DFT results

## Hf0.5Zr0.5O2 in the polar orthorhombic phase (space group Pca2_1, No. 29) with uncompensated V_O on 3.12% of O sites, film orientation (001), biaxial strain -2%, alloy model: one Hf16Zr16O62 SQS, domain state: single, tensor axes: 1 = long axis, 3 = P direction from the fluorite reference
r2SCAN+rVV10 results
remark: not checked against measurements
elastic constant C44: 96 GPa
elastic constant C55: 105 GPa
elastic constant C66: 152 GPa